Computed values

formula & case & theory & remark & result \\
\hline
InGaZnO4 (R3m) with Ge on 11.1% of the Zn sites (1.4×10²¹ cm⁻³) & crystal with Ga and Zn in separate layers, periodic array of neutral dopants, at the undoped r2SCAN lattice, site symmetry m, no spin-orbit coupling & LAK on r²SCAN geometries & the same calculation in HSE06 missed its lab check & optical effective mass for E ∥ c (pure host, rigid bands, equal electron count) 0.957 m_e; optical effective mass perpendicular to the c axis (undoped host, rigid bands, same electron concentration) 0.535 m_e \\
SnO$_2$ (P42/mnm) doped on the O site at an atomic ratio I/(I + O) = 1.04% (5.7×10²⁰ cm⁻³) & neutral dopant array, unrelaxed cell (undoped r2SCAN lattice), site symmetry m, SOC off & r²SCAN & the same calculation in HSE06 missed its lab check; another form is close in energy, and other methods may prefer it & optical effective mass for E ∥ c (pure host, rigid bands, equal electron count) 0.303 m_e; optical effective mass perpendicular to the c axis (undoped host, rigid bands, same electron concentration) 0.369 m_e \\
Zn$_2$SnO$_4$ (P$_{4122}$) doped to 1.5×10²¹ cm⁻³ with Hf on the Zn sublattice (6.25% of sites) & neutral dopant in a periodic supercell, site coordinated by 6 O, undoped r2SCAN lattice parameters, site symmetry 2, without SOC & HSE06 on r²SCAN geometries & this method missed its lab check; another form is close in energy, and other methods may prefer it & optical effective mass for E ∥ c (pure host, rigid bands, equal electron count) 0.556 m_e; optical effective mass perpendicular to the c axis (undoped host, rigid bands, same electron concentration) 0.573 m_e \\
As-substituted InGaZnO$_4$ (R3m, 11.1% of the Zn sublattice, 1.4×10²¹ cm⁻³) & crystal with Ga and Zn in separate layers, neutral periodic doping, lattice not relaxed after doping (undoped r2SCAN), site symmetry 1, without SOC & LAK on r²SCAN geometries & the same calculation in HSE06 missed its lab check; another form is close in energy, and other methods may prefer it & optical effective mass for E ∥ c (pure host, rigid bands, equal electron count) 0.518 m_e; optical effective mass perpendicular to the c axis (undoped host, rigid bands, same electron concentration) 0.444 m_e \\
2H-MoSe2 (P63/mmc) with Sb on 6.25% of the Se sites (2.0×10²¹ cm⁻³) & bulk layered crystal, periodic array of neutral dopants, at the undoped r2SCAN+rVV10 lattice, no spin-orbit coupling & r²SCAN on r²SCAN+rVV10 geometries & the same calculation in HSE06 missed its lab check & Drude optical mass parallel to c for the rigid valence bands of the undoped host with the same number of holes 1.53 m_e; optical mass m*$_{opt}$ normal to c (undoped host, rigid bands, same hole concentration) 0.905 m_e \\
InGaZnO$_4$:Sn (R3m) at a doping concentration of 7.7×10²⁰ cm⁻³ (6.25% of Zn replaced) & ordered uncharged dopants in a crystal with separate gallium and zinc layers, r2SCAN-optimized lattice of the undoped material, spin-orbit effects ignored & r²SCAN & the same calculation in HSE06 missed its lab check & optical effective mass for E ∥ c (pure host, rigid bands, equal electron count) 0.606 m_e; optical effective mass perpendicular to the c axis (undoped host, rigid bands, same electron concentration) 0.458 m_e \\
Ti-doped 2H-MoS$_2$ (P63/mmc, 12.5% of Mo sites substituted, 2.3×10²¹ cm⁻³) & layered bulk crystal, periodic neutral dopants, pristine r2SCAN+rVV10 cell, no SOC & LAK on r²SCAN+rVV10 geometries & the same calculation in HSE06 missed its lab check & Drude optical mass parallel to c for the rigid valence bands of the undoped host with the same number of holes 1.61 m_e; optical mass m*$_{opt}$ normal to c (undoped host, rigid bands, same hole concentration) 0.937 m_e \\
InAlP$_2$ (P-4m2) with a substitutional Be concentration of 3.4×10²⁰/cm³ (3.12% of In lattice sites) & ordered alloy, periodically repeated neutral dopants, lattice constants fixed at the undoped r2SCAN values, no SOC & LAK on r²SCAN geometries & the same calculation in HSE06 missed its lab check & Drude optical mass parallel to c for the rigid valence bands of the undoped host with the same number of holes 0.749 m_e; optical mass m*$_{opt}$ normal to c (undoped host, rigid bands, same hole concentration) 0.591 m_e \\
W-doped Zn$_2$SnO$_4$ (P$_{4122}$) with 6.25% of the Sn sites substituted (7.7×10²⁰ cm⁻³) & periodic dopants in the neutral charge state, lattice vectors of the r2SCAN-relaxed undoped host, spin-orbit effects omitted & LAK on r²SCAN geometries & the same calculation in HSE06 missed its lab check; dopant states pin the Fermi level, so the carrier count is an estimate & optical effective mass for E ∥ c (pure host, rigid bands, equal electron count) 0.384 m_e; optical effective mass perpendicular to the c axis (undoped host, rigid bands, same electron concentration) 0.379 m_e \\
Sc-substituted ZnO (P63mc, Zn-site dopant fraction 1.39%, dopant density 5.9×10²⁰ cm⁻³) & periodic dopants in the neutral charge state, lattice vectors of the r2SCAN-relaxed undoped host, spin-orbit effects omitted & r²SCAN & the same calculation in HSE06 missed its lab check & optical effective mass for E ∥ c (pure host, rigid bands, equal electron count) 0.385 m_e; optical effective mass perpendicular to the c axis (undoped host, rigid bands, same electron concentration) 0.401 m_e \\
α-Ga$_2$O$_3$ (R-3c) doped with F on 1.04% of the O sites (6.5×10²⁰ cm⁻³) & periodic dopants in the neutral charge state, lattice vectors of the r2SCAN-relaxed undoped host, spin-orbit effects omitted & r²SCAN & the same calculation in HSE06 missed its lab check & optical effective mass for E ∥ c (pure host, rigid bands, equal electron count) 0.385 m_e; optical effective mass perpendicular to the c axis (undoped host, rigid bands, same electron concentration) 0.368 m_e \\
Cl-doped wurtzite CdS (P6₃mc) with Cl on 2.78% of the S sites (5.5×10²⁰ cm⁻³) & neutral dopants in a periodic supercell, lattice constants fixed at the undoped r2SCAN+rVV10 values, without SOC & TASK on r²SCAN geometries & the same calculation in HSE06 missed its lab check & optical effective mass for E ∥ c (pure host, rigid bands, equal electron count) 0.366 m_e; optical effective mass perpendicular to the c axis (undoped host, rigid bands, same electron concentration) 0.413 m_e \\